Calculated properties

| Formula | measured | Method | Hole mass in the heaviest direction [mₑ] | Holes' distance to the next band at their edge [eV] |
|---|---|---|---|---|
| rock-salt CdS | CdS (wurtzite, P63mc): hole mass 0.8 m_e | r²SCAN | 0.517 | 0.00 |